Simulation summary

Mn5Ga2Si in C2/m by DFT (r2SCAN) → magnetic moment 0.87 μ_B/atom
Ti₁₅SbS₃₂ in R3̄m by DFT (r2SCAN) → magnetic moment 0.00 μ_B/atom
BaZnBi₂ in I4/mmm by r2SCAN+rVV10 → magnetic moment 0.00 μ_B/atom
HfB in Cmcm by DFT (r2SCAN) → magnetic moment 0.00 μ_B/atom
Rb₂CaF₄ in I4/mmm by DFT (r2SCAN) → magnetic moment 0.00 μ_B/atom
beta-Zn₂V₂O₇ by r2SCAN+rVV10 → magnetic moment 0.00 μ_B/atom
K16Si8PoSe7S16 in Cm by r2SCAN+rVV10 → magnetic moment 0.00 μ_B/atom
Ca₂IrO₅ in Pnma by r2SCAN+rVV10 → magnetic moment 0.00 μ_B/atom
Y₃Al₄ in Cmcm by DFT (r2SCAN) → magnetic moment 0.00 μ_B/atom
WCr47C48 in P-62m by DFT (r2SCAN) → magnetic moment 0.00 μ_B/atom
C40 VSi2 in P6422 by revTPSS → magnetic moment 0.00 μ_B/atom
double perovskite Pb₂MgTeO₆ in Fm3̄m by DFT (r2SCAN) → magnetic moment 0.00 μ_B/atom
Gd3Pd4Si4 in Immm by r2SCAN+rVV10 (remark: the magnetic order is undecided) → magnetic moment 0.68 μ_B/atom
Fe₃₁Pd₃₂P in I4/mmm by DFT (r2SCAN) → magnetic moment 1.70 μ_B/atom
Hf₅Rh₃ in P4/mmm by DFT (r2SCAN) → magnetic moment 0.00 μ_B/atom
CuAl₅ in P4/mmm by DFT-LDA → magnetic moment 0.00 μ_B/atom
Fe₅Pt₄ in I4/mmm by DFT (r2SCAN) → magnetic moment 1.88 μ_B/atom
ErTl7 in Fm-3m by r2SCAN+rVV10 (remark: 4f moments left out) → magnetic moment 0.00 μ_B/atom
HgRh₂S₄ in Fd3̄m by DFT (r2SCAN) → magnetic moment 0.00 μ_B/atom
Ba₂₄RuMo₇O₄₈ in P1̄ by DFT (r2SCAN) (remark: the magnetic order is undecided) → magnetic moment 0.03 μ_B/atom
Hg2SiS4 in I-4 by r2SCAN+rVV10 → magnetic moment 0.00 μ_B/atom
PbNi₂F₆ in P3̄1m by r2SCAN+U (remark: the magnetic order is undecided) → magnetic moment 0.00 μ_B/atom
Re₃Ni in P6₃/mmc by r2SCAN+rVV10 → magnetic moment 0.00 μ_B/atom
Li2MoBr6 in R-3 by r2SCAN+rVV10 → magnetic moment 0.22 μ_B/atom
Mg₂Ti₃O₈ in P6₃mc by r2SCANh → magnetic moment 0.00 μ_B/atom
RhBO₃ in R3̄c by hybrid DFT (HSE06) → magnetic moment 0.00 μ_B/atom
Tl₃GeF₇ in P4/mbm by DFT (r2SCAN) → magnetic moment 0.00 μ_B/atom
GaOF in P4₁2₁2 by hybrid DFT (HSE06) → magnetic moment 0.00 μ_B/atom
ZrNiP2 in P4/nmm by DFT (r2SCAN) → magnetic moment 0.00 μ_B/atom
ZrSn(BO₃)₂ in R3̄ by hybrid DFT (HSE06) → magnetic moment 0.00 μ_B/atom
Bi₂MgTe₄ in R3̄m by DFT (r2SCAN) → magnetic moment 0.00 μ_B/atom
ThZn₁₂ in I4/mmm by DFT (r2SCAN) → magnetic moment 0.00 μ_B/atom